Computed values

## aluminium nitride (AlN), two-dimensional structure
PBEsol results
average in-plane Young's modulus Y2D: 112.5 N/m

## Ga6Te2SSe3, two-dimensional structure
PBE results
average in-plane Young's modulus Y2D: 62.56 N/m